Calculated properties

Calculations on the reaction O-H* + HfCl4 → O-HfCl3* + HCl at a full inhibitor layer of butanethiol (bound by BuSH + OH* → C4H9S* + H2O; 3.8 per nm²) on (-111) facet of monoclinic HfO2 bearing 2.3 terminal and 2.3 bridging hydroxyl (OH) groups per square nanometer (A = 1.31 nm², P = 10 Pa) with transition-state theory on ωB97M-V//r2SCAN+rVV10 (remark: not checked against measurements; from a constrained structure, not a true saddle; other bonds change too; the true top may be higher; with estimated vibrations) yield a log10 of the net rate per site in s⁻¹ at 150 °C, ignoring competing reactions of -7.3, a log10 of the net rate per site in s⁻¹ at 250 °C, ignoring competing reactions of -6.1 and a log10 of the net rate per site in s⁻¹ at 350 °C, ignoring competing reactions of -5.3. Calculations on the reaction Ru(dmbd)(CO)3 → Ru(dmbd)(CO)2* + CO* (Ru(dmbd)(CO)3 = tricarbonyl(2,3-dimethylbutadiene)ruthenium) on unpassivated (010)-oriented NiSi (Pnma axes, with b the smallest lattice constant) (A = 1.13 nm², P = 10 Pa) with transition-state theory on rev-vdW-DF2//r2SCAN+rVV10 (remark: this method missed its lab check on sticking probabilities; a lower, reacted state exists; includes a rearrangement of the surface; the product can fall back, so it assumes a further step that takes 1 s; the slab has a lower form) yield a log10 of the net rate per site in s⁻¹ at 150 °C, ignoring competing reactions of 4.1, a log10 of the net rate per site in s⁻¹ at 250 °C, ignoring competing reactions of 3.6, a log10 of the net rate per site in s⁻¹ at 350 °C, ignoring competing reactions of 0.8 and a log10 of the net rate per site in s⁻¹ at 450 °C, ignoring competing reactions of -1.3. Calculations on the reaction Ru(tmm)(CO)3 → Ru(tmm)(CO)2* + CO* (Ru(tmm)(CO)3 = tricarbonyl(trimethylenemethane)ruthenium) on Ru(0001), with a full layer of H in fcc hollows (1.01 nm² cell, gas at 10 Pa) with transition-state theory on optB88-vdW//r2SCAN+rVV10 (remark: r2SCAN+rVV10 missed its lab check on sticking probabilities; another reaction may be faster; the product can fall back, so it assumes a further step that takes 1 s) yield a log10 of the net rate per site in s⁻¹ at 150 °C, ignoring competing reactions of -11.7, a log10 of the net rate per site in s⁻¹ at 250 °C, ignoring competing reactions of -12.0, a log10 of the net rate per site in s⁻¹ at 350 °C, ignoring competing reactions of -12.2 and a log10 of the net rate per site in s⁻¹ at 450 °C, ignoring competing reactions of -12.4. Calculations on the reaction Si-H* + Ge2H6 → Si-GeH3* + GeH4 on Si(110) surface with each topmost Si atom capped by one hydrogen atom (A = 1.25 nm², P = 10 Pa) with transition-state theory on HSE06-D3(BJ)//r2SCAN+rVV10 (remark: r2SCAN+rVV10 missed its lab check on sticking probabilities; a lower path may exist; an upper limit; with estimated vibrations) yield a log10 of the net rate per site in s⁻¹ at 150 °C, ignoring competing reactions of -24.3, a log10 of the net rate per site in s⁻¹ at 250 °C, ignoring competing reactions of -19.5, a log10 of the net rate per site in s⁻¹ at 350 °C, ignoring competing reactions of -16.2 and a log10 of the net rate per site in s⁻¹ at 450 °C, ignoring competing reactions of -13.9. Calculations on the reaction Mo(NMe2)4 → C8H23MoN4* + H* (by C-H scission; Mo(NMe2)4 = tetrakis(dimethylamido)molybdenum) on model Ru native oxide: disordered RuO2 overlayer on Ru(0001), 3.8 OH per nm² (A = 1.57 nm², P = 10 Pa) with transition-state theory on optB88-vdW//r2SCAN+rVV10 (remark: r2SCAN+rVV10 missed its lab check on sticking probabilities; a structure isn't fully relaxed; includes a change of the surface's moments; includes a rearrangement of the surface; its electronic state is in doubt; one patch of a glass that a learned potential made; the product can fall back, so it assumes a further step that takes 1 s; with estimated vibrations) yield a log10 of the net rate per site in s⁻¹ at 150 °C, ignoring competing reactions of -4.7, a log10 of the net rate per site in s⁻¹ at 250 °C, ignoring competing reactions of -3.8, a log10 of the net rate per site in s⁻¹ at 350 °C, ignoring competing reactions of -3.2 and a log10 of the net rate per site in s⁻¹ at 450 °C, ignoring competing reactions of -2.7. Calculations on the reaction [C4H9S]* + LaCp3 → C5H5* + [C4H9S]La(C5H5)2 (LaCp3 = tris(cyclopentadienyl)lanthanum) at a full inhibitor layer of butanethiol (bound by BuSH → C4H9S* + ½ H2; 6.1 per nm²) on clean (110) surface of tungsten (A = 1.48 nm², P = 10 Pa) with transition-state theory on optB88-vdW//r2SCAN+rVV10 (remark: not checked against measurements; an inhibitor lifts off the surface, over an unknown barrier; from a constrained structure, not a true saddle; the final products' energy is unknown; with estimated vibrations) yield a log10 of the net rate per site in s⁻¹ at 150 °C, ignoring competing reactions of -87.8, a log10 of the net rate per site in s⁻¹ at 250 °C, ignoring competing reactions of -71.6 and a log10 of the net rate per site in s⁻¹ at 350 °C, ignoring competing reactions of -60.5. With transition-state theory on r2SCAN+rVV10, we obtain for the reaction Ru(tmm)(CO)3 → Ru(tmm)(CO)2* + CO* (Ru(tmm)(CO)3 = tricarbonyl(trimethylenemethane)ruthenium) at a full inhibitor layer of 1,3-diisopropylimidazol-2-ylidene (bound by IiPr → IiPr*; 1.3 per nm²), less one molecule per cell, on clean (111) surface of copper (A = 1.48 nm², P = 10 Pa) (remark: not checked against measurements; the product can fall back, so it assumes a further step that takes 1 s; with estimated vibrations) a log10 of the net rate per site in s⁻¹ at 150 °C, ignoring competing reactions of 4.2, a log10 of the net rate per site in s⁻¹ at 250 °C, ignoring competing reactions of 3.5 and a log10 of the net rate per site in s⁻¹ at 350 °C, ignoring competing reactions of 0.9. With transition-state theory on HSE06-D3(BJ)//r2SCAN+rVV10, we obtain for the reaction O-H* + RuCpEt(CO)2 → O-RuEt(CO)2* + CpH (RuCpEt(CO)2 = dicarbonyl(cyclopentadienyl)(ethyl)ruthenium) at a full inhibitor layer of bis(dimethylamino)dimethylsilane (bound by SiMe2(NMe2)2 + H* → SiC4H12N* + C2H7N; 2.1 per nm²), less one molecule per cell, on amorphous SiO2 with 4.1 OH per nm² (1.45 nm² cell, gas at 10 Pa) (remark: not checked against measurements; one patch of a glass that a learned potential made; the reference layer relaxed to a lower form; the slab has a lower form; with estimated vibrations) a log10 of the net rate per site in s⁻¹ at 150 °C, ignoring competing reactions of -18.9, a log10 of the net rate per site in s⁻¹ at 250 °C, ignoring competing reactions of -15.7 and a log10 of the net rate per site in s⁻¹ at 350 °C, ignoring competing reactions of -13.5. Calculations on the reaction MoO2Cl2 → MoO2Cl* + Cl* at a full inhibitor layer of iodoethane (bound by EtI → C2H5* + I*; 2.6 per nm²), less one molecule per cell, on clean (110) surface of molybdenum (A = 1.54 nm², P = 10 Pa) with transition-state theory on rev-vdW-DF2//r2SCAN+rVV10 (remark: not checked against measurements; an upper limit; its electronic state is in doubt; the inhibitors move aside, over an unknown barrier; with estimated vibrations) yield a log10 of the net rate per site in s⁻¹ at 250 °C, ignoring competing reactions of 4.2, a log10 of the net rate per site in s⁻¹ at 400 °C, ignoring competing reactions of 4.2 and a log10 of the net rate per site in s⁻¹ at 550 °C, ignoring competing reactions of 4.1. Calculations on the reaction [C2H4S2]H* + MoO2Cl2 → [C2H4S2]MoO2Cl* + HCl at a full inhibitor layer of 1,2-ethanedithiol (bound by ethanedithiol → C2H5S2* + ½ H2; 3.4 per nm²) on clean TiN(100) surface (A = 1.78 nm², P = 10 Pa) with transition-state theory on rev-vdW-DF2//r2SCAN+rVV10 (remark: not checked against measurements; a higher saddle may lie on the way; an unconfirmed saddle; the reference layer relaxed to a lower form; with estimated vibrations) yield a log10 of the net rate per site in s⁻¹ at 250 °C, ignoring competing reactions of 2.7, a log10 of the net rate per site in s⁻¹ at 400 °C, ignoring competing reactions of 3.1 and a log10 of the net rate per site in s⁻¹ at 550 °C, ignoring competing reactions of 2.7. With transition-state theory on HSE06-D3(BJ)//r2SCAN+rVV10, we obtain for the reaction O-[C6H12BO2]* + MoCl5 → O-MoCl4* + [C6H12BO2]Cl at a full inhibitor layer of pinacolborane (bound by HBpin + H* → BC6H12O2* + H2; 2.7 per nm²), less one molecule per cell, on amorphous Al2O3 with 7.2 OH per nm² (1.11 nm² cell, gas at 10 Pa) (remark: not checked against measurements; an unconfirmed saddle; one patch of a glass that a learned potential made; the slab has a lower form; with estimated vibrations) a log10 of the net rate per site in s⁻¹ at 250 °C, ignoring competing reactions of 2.5, a log10 of the net rate per site in s⁻¹ at 400 °C, ignoring competing reactions of 1.7 and a log10 of the net rate per site in s⁻¹ at 550 °C, ignoring competing reactions of 1.2. Calculations on the reaction C2H5O* + H2O → EtOH + OH* at a full inhibitor layer of ethanol (bound by EtOH + OH* → C2H5O* + H2O; 3.4 per nm²) on amorphous WO3 with 4.1 × 10¹⁴ OH/cm² (model of W native oxide) (A = 1.46 nm², P = 10 Pa) with transition-state theory on optB88-vdW//r2SCAN+rVV10 (remark: r2SCAN+rVV10 missed its lab check on layers' densities and losses; a lower path may exist; one patch of a glass that a learned potential made; the loss may only thin the layer) yield a log10 of the net rate per site in s⁻¹ at 150 °C, ignoring competing reactions of -7.4, a log10 of the net rate per site in s⁻¹ at 250 °C, ignoring competing reactions of -5.4, a log10 of the net rate per site in s⁻¹ at 350 °C, ignoring competing reactions of -4.0 and a log10 of the net rate per site in s⁻¹ at 450 °C, ignoring competing reactions of -3.0. Calculations on the reaction [C4H9S]* + Ru(EtCp)2 → EtCp* + [C4H9S]Ru(EtCp) (Ru(EtCp)2 = bis(ethylcyclopentadienyl)ruthenium) at a full inhibitor layer of butanethiol (bound by BuSH → C4H9S* + ½ H2; 7.0 per nm²), less one molecule per cell, on bare Rh(111) (0.99 nm² cell, gas at 10 Pa) with transition-state theory on r2SCAN+rVV10 (remark: not checked against measurements; an inhibitor lifts off the surface, over an unknown barrier; from a constrained structure, not a true saddle; r2SCAN+rVV10's magnetism here may be an artefact; the final products' energy is unknown; the reference layer relaxed to a lower form; with estimated vibrations) yield a log10 of the net rate per site in s⁻¹ at 150 °C, ignoring competing reactions of -76.6, a log10 of the net rate per site in s⁻¹ at 250 °C, ignoring competing reactions of -62.2 and a log10 of the net rate per site in s⁻¹ at 350 °C, ignoring competing reactions of -52.4. With transition-state theory on optB88-vdW//r2SCAN+rVV10, we obtain for the reaction Ru(EtCp)* + H2 → RuH(EtCp)* + H* (with that H on an atom that held the fragment) on amorphous Si3N4 with 4.3 NH2 and 4.3 NH per nm², carrying the product of N-H* + Ru(EtCp)(NC4H4) → N-Ru(EtCp)* + pyrrole (1.16 nm² cell, gas at 10 Pa) (remark: not checked against measurements; a higher saddle may lie on the way; a lower path may exist; its edge-sharing tetrahedra may be unusually reactive; one patch of a glass that a learned potential made; the precursor's own reaction is doubtful; the product can fall back, so it assumes a further step that takes 1 s; the slab has a lower form) a log10 of the net rate per site in s⁻¹ at 150 °C, ignoring competing reactions of -11.4, a log10 of the net rate per site in s⁻¹ at 250 °C, ignoring competing reactions of -11.3, a log10 of the net rate per site in s⁻¹ at 350 °C, ignoring competing reactions of -11.2 and a log10 of the net rate per site in s⁻¹ at 450 °C, ignoring competing reactions of -11.2. Calculations on the reaction [C4H10O3P]* + Ru(tmm)(CO)3 → [C4H10O3P]Ru(tmm)(CO)2* + CO (Ru(tmm)(CO)3 = tricarbonyl(trimethylenemethane)ruthenium) at a full inhibitor layer of butylphosphonic acid (bound by BuPO3H2 → PC4H10O3* + ½ H2; 4.8 per nm²) on clean (111) surface of platinum (A = 1.67 nm², P = 10 Pa) with transition-state theory on optB88-vdW//r2SCAN+rVV10 (remark: not checked against measurements; an unconfirmed saddle; with estimated vibrations) yield a log10 of the net rate per site in s⁻¹ at 150 °C, ignoring competing reactions of -15.4, a log10 of the net rate per site in s⁻¹ at 250 °C, ignoring competing reactions of -12.8 and a log10 of the net rate per site in s⁻¹ at 350 °C, ignoring competing reactions of -11.0. With transition-state theory on HSE06-D3(BJ)//r2SCAN+rVV10, we obtain for the reaction Ru(EtCp)2 → C14H17Ru* + H* (by C-H scission, and then H2O leaves to the gas; Ru(EtCp)2 = bis(ethylcyclopentadienyl)ruthenium) at a full inhibitor layer of 3-hexyne (bound by hexyne + H* → C6H11*; 2.8 per nm²) on Cu2O(100) with a bridging OH density of 5.6 nm⁻², as a model of the native oxide on Cu (A = 1.43 nm², P = 10 Pa) (remark: not checked against measurements; from a constrained structure, not a true saddle; the highest top is that of the by-product's leaving; with estimated vibrations) a log10 of the net rate per site in s⁻¹ at 150 °C, ignoring competing reactions of -23.2, a log10 of the net rate per site in s⁻¹ at 250 °C, ignoring competing reactions of -18.9 and a log10 of the net rate per site in s⁻¹ at 350 °C, ignoring competing reactions of -15.9.